{"formula": "Hf2CN", "sg": "R-3m", "case": "(11-20) facet, film thickness 6.4 Å", "xc": "PBEsol", "work function [eV]": 3.53}
{"formula": "ZrS2", "case": "atomically thin sheet", "xc": "HSE06", "computed widest gap near the Fermi level [eV]": 1.872, "computed gap between filled and empty levels [eV]": 1.872}
{"formula": "CoCu3", "sg": "C2/c", "xc": "PBE", "density of states within about 0.2 eV of the Fermi level [states/eV per atom]": 0.726, "spin polarisation near the Fermi level [%]": -54.03, "largest spin moment on one atom [μB]": 1.494}
{"formula": "rock-salt TiN", "sg": "Fm-3m", "case": "(110) surface, 17.8 Å film", "xc": "PBEsol", "density of states within about 0.2 eV of the Fermi level [states/eV per atom]": 0.420}